| compound | system | functional | remark | transition level above valence band of monoclinic HfO2 (+3/+1) [eV] |
|---|---|---|---|---|
| O vacancy with added H near the interface of monoclinic HfO2(001) on amorphous SiO2 | 0.7 Å from interface 1 in m-HfO2 | DFT (r2SCAN) | one site in one model; the passivant doesn't stay bonded at the defect; includes a wider rearrangement of the stack; its depth differs with its charge; the same calculation in HSE06 missed its lab check | 2.45 |